Simulation summary

When the (110) facet of orthorhombic Sm3InS6 (Pnnm, no. 58) (terminated by S over In (out of In2S2) and S, from the bulk band edges) is calculated with r²SCAN (remark: 4f levels left out), the electron affinity is 4.7 eV. We ran r²SCAN on the (102) facet of chalcopyrite copper aluminum disulfide (I-42d, no. 122) (terminated by CuAlS2 over CuAlS2, from the bulk band edges) and found that its electron affinity is 3.4 eV. We ran HSE on cadmium substituting for indium next to silicon substituting for indium (CdIn–SiIn) in zincblende indium phosphide and found that its binding energy (positive if they attract) (Cd_In(-1) + Si_In(+1) → Cd_In–Si_In(0)) is 0.33 eV. When tetragonal Ni11Ge2Se4 (P4mm, no. 99) is calculated with r2SCAN+rVV10, the layer thickness between outermost nuclei is 15.53 Å, the layer strain when freed is 0.0 %, the layer spacing in the crystal is 18.10 Å and the shortest contact between layers is 3.60 Å.